Calculated properties

## silicon in Fd-3m, no. 227, 90° Shockley partial dislocation with an Mn interstitial, Burgers vector 1/6⟨112⟩, line along ⟨110⟩, glide plane (111), core structure: glide set, with the double-period reconstruction, one defect per 15.4 Å of line
DFT-r2SCAN results
remark: this method missed its lab check
defect–dislocation binding energy for q = +1, positive for attraction: 0.33 eV
defect–dislocation binding energy for q = +2, positive for attraction: 0.28 eV
defect–dislocation binding energy for q = 0, positive for attraction: 0.26 eV

## silicon carbide in F-43m, no. 216, substitutional Nb on the Si site at the Si-core 90° Shockley partial, Burgers vector 1/6⟨112⟩, line along ⟨110⟩, glide plane (111), core structure: glide set, with the double-period reconstruction, one defect per 12.3 Å of line
dielectric-dependent r²SCAN hybrid on r²SCAN geometries results
remark: the same calculation in r2SCAN missed its lab check in Si
defect–dislocation binding energy for q = +1, positive for attraction: 0.96 eV

## indium phosphide in F-43m, no. 216, Ni_In substitutional defect in the In core of a pure-edge Lomer dislocation, Burgers vector 1/2⟨110⟩, line along ⟨110⟩, glide plane (001), core structure: 5/7 ring, one defect per 16.7 Å of line
DFT-r2SCAN results
remark: this method missed its lab check in Si; may be much too strong, as the cell's other dislocations add to the shear; includes the potential of a charged line, which depends on the cell; the crystal between the cell's cores is strongly sheared
defect–dislocation binding energy at E_F = E_V + 0.37 eV, positive for attraction: 0.88 eV
defect–dislocation binding energy at E_F = E_V + 0.61 eV, positive for attraction: 0.46 eV

## AlAs in F-43m, Si on Al's site at the Al core of the 90° Shockley partial, Burgers vector 1/6⟨112⟩, line along ⟨110⟩, glide plane (111), core structure: glide set, with the double-period reconstruction, one defect per 16.1 Å of line
HSE06 on r²SCAN geometries results
remark: the same calculation in r2SCAN missed its lab check in Si; includes the potential of a charged line, which depends on the cell
defect–dislocation binding energy for q = +1, positive for attraction: 1.16 eV